{"compound": "low-density a-InGaZnO₄ model with ρ = 5.24 g·cm⁻³", "system": "O atom (bonded to 2 Ga and 1 Zn; 3.86 Å from the defect) at an O vacancy holding one H (charge +1; as H on metal; the missing O was bonded to 1 In, 1 Ga and 1 Zn; nearest metals Zn at 1.9 Å, In at 2.2 Å, Zn at 2.7 Å, Ga at 2.9 Å and In at 3.2 Å)", "method": "LAK on r2SCAN geometries", "remark": "such values missed their lab check; a learned potential made the glass", "¹⁷O NMR quadrupolar coupling parameter C_Q [MHz]": 4.47}